formula	symmetry	method	result
Mg3Si2As4	C2/c, No. 15	r²SCAN	hole effective mass at 12° from the c axis 0.32 mₑ; hole effective mass along the b axis 0.74 mₑ; m* of holes at 12° from the normal to (100) 3.2 mₑ
Rb4AgBr5	I4, No. 79	r2SCAN+rVV10	effective mass of holes in the c direction 4.5 mₑ